DFT results

orthorhombic P(010)/tetragonal Sr2ZnN2(001) by r2SCAN+rVV10 -> separation work 0.721 J/m^2, minimum distance across the interface d_min 3.28 Å, dipole-induced potential shift at the interface 2.70 eV